Calculated properties

At the PBEsol on r²SCAN+rVV10 geometries level, a free-standing (111) slab of cubic (Fm-3m) HfO2 with 5 cation layers (H2O coverage of 4 per 44 Å² on each side) (remark: not checked against measurements; the film left that phase as it relaxed, and what it became depends on the search) shows an energy relative to the bulk monoclinic (P21/c) phase and free H2O at 0 K of 38.0 meV per cation. At the one-shot HSE06 on r²SCAN+rVV10 orbitals and geometries level, a free-standing (010) film of 6 cation layers cut from polar orthorhombic (Pca21) Hf0.5Zr0.5O2 (polar axis c, Hf and Zr in alternate planes, with 4 H2O taken up on each face per 27 Å² cell) (remark: not checked against measurements) shows an energy relative to the bulk monoclinic (P21/c) phase and free H2O at 0 K of -115.3 meV per cation.